DFT results

Task: estimate the SOGGA result for the (001) surface of Rh4Co intermetallic (C2/m, No. 12) (11.2 Å thick).
Answer: electronic DOS in a window of about ±0.2 eV centered on the Fermi energy 1.700 states/eV per atom, spin polarization around the Fermi energy -7.06 % and maximum local spin moment 1.737 μB

Q: What does mBEEF give for a neutral carbon vacancy defect (next to 4 Hf and 2 V) in VHf4TaC6 (vanadium hafnium tantalum carbide) (P1, No. 1) (36-atom host supercell)?
A: The electronic DOS in a window of about ±0.4 eV centered on the Fermi energy is 0.262 states/eV per atom.

Q: What does HSE06 give for the (100) surface of Co2ZrGe2 (I4/mmm) (3.8 Å film)?
A: The electronic DOS in a window of about ±0.2 eV centered on the Fermi energy is 0.331 states/eV per atom.

Task: estimate the optB88-vdW result for 4H-niobium diselenide.
Answer: electronic DOS in a window of about ±0.4 eV centered on the Fermi energy 0.751 states/eV per atom

Q: What does LDA give for Hf2Zr2S5Te3 (Pm, No. 6) (remark: doubtful: it includes the strain energy of another functional's geometry)?
A: The E_f is -1.35 eV/atom.

Q: What does SOGGA11 give for HfTi2Cu4Si4 (hafnium titanium copper silicide) (Imm2, No. 44) (remark: doubtful: it includes the strain energy of another functional's geometry)?
A: The E_f is -0.35 eV/atom.

Q: What does PBE0 give for Lu substituting for Ba (site 3 of 3) in Ba4Ta2O9 (P63/m) (1 in 8)?
A: The computed largest gap near EF is 3.401 eV, the computed HOMO-LUMO energy gap ΔEHL is 2.236 eV, the total spin moment ms of the cell is 1 μB and the maximum local spin moment is 0.381 μB.

Task: estimate the r²SCAN result for the (110) surface of Nb3In intermetallic (P4/mmm, No. 123) (12.0 Å thick).
Answer: surface formation energy 1.91 J m-2

Q: What does r2SCAN50 give for a neutral arsenic vacancy defect (next to 3 Al and 1 Ga) in Al4GaP3As2 (Cm, No. 8) (30-atom host supercell) (remark: doubtful)?
A: The computed largest gap near EF is 2.404 eV.

Task: estimate the PBEsol result for Ti8CdCu3 intermetallic (C2/m, No. 12).
Answer: cell volume per atom 15.6 Å³/atom

Q: What does optB88-vdW give for Ir substituting for Rh in ScTiRh (P4/nmm) (1 in 8)?
A: The electronic DOS in a window of about ±0.4 eV centered on the Fermi energy is 1.008 states/eV per atom.

Q: What does HSE06 give for the (100) surface of NaFeP (P4/nmm) (11.3 Å film)?
A: The computed VBM–CBM gap is 0.00 eV.

Q: What does PBEsol give for In substituting for Au (site 1 of 2) in Au3Ag (I4/mmm) (1 in 24)?
A: The energy of substitution is -0.48 eV.

Task: estimate the PBEsol result for Si5CGe4 (Cm, No. 8) (remark: without LO-TO splitting).
Answer: ω_max(Γ) 615 cm⁻¹

Task: estimate the HSE06 result for silver aluminate (AgAlO2) (I-42d, No. 122).
Answer: computed direct gap Eg,dir 2.640 eV

Q: What does PBEsol give for the (010) surface of Cd3ZnSe3Te (Cm, No. 8) (8.6 Å thick)?
A: The surface formation energy is 0.26 J m-2.